Computed values

1. α-cristobalite SiO2(101) with 4.9 single silanols per nm², reaction O-H* + SiH2(NHtBu)2 → O-SiH2(NHtBu)* + tBuNH2 (first ligand exchange), 1.63 nm² cell: RPBE//r²SCAN+rVV10 (remark: r2SCAN+rVV10 missed its lab check on barriers) activation barrier (from the adsorbed state) 0.49 eV, transition-state energy (relative to the separated reactants) 0.51 eV, reverse barrier (from the adsorbed products) 1.04 eV, overall barrier (largest rise from any state to a later one, desorption included) 0.51 eV
2. (111) surface of silicon with every outermost atom terminated by a single hydrogen atom, etch step (*Si)Si(OH)3 + HF(g) → *SiH + SiF(OH)3(g) (HF breaking the last Si-Si back bond), 1.15 nm² cell: HSE06-D3(BJ)//r²SCAN+rVV10 (remark: r2SCAN+rVV10 missed its lab check on barriers) activation barrier (from the adsorbed state) 1.75 eV, transition-state energy (relative to the separated reactants) 1.23 eV, reverse barrier (from the adsorbed products) 2.56 eV
3. amorphous HfO2 surface with an OH density of 6.7 nm⁻², reaction O-H* + Ru(EtCp)2 → O-Ru(EtCp)* + EtCpH (Ru(EtCp)2 = bis(ethylcyclopentadienyl)ruthenium), 1.19 nm² cell: optB88-vdW//r²SCAN+rVV10 (remark: r2SCAN+rVV10 missed its lab check on barriers; crowded by its periodic images; one patch of a glass that a learned potential made) activation barrier (from the adsorbed state) 1.95 eV
4. NH2/NH-terminated amorphous Si3N4 (4.3 NH2/nm², 4.3 NH/nm²), reaction N-H* + WF6 → N-WF5* + HF, 1.16 nm² cell: HSE06-D3(BJ)//r²SCAN+rVV10 (remark: r2SCAN+rVV10 missed its lab check on barriers; its edge-sharing tetrahedra may be unusually reactive; one patch of a glass that a learned potential made; the adsorbed molecule has a nearly broken bond; the saddle may be that of another motion; the slab has a lower form) activation barrier (from the adsorbed state) 0.63 eV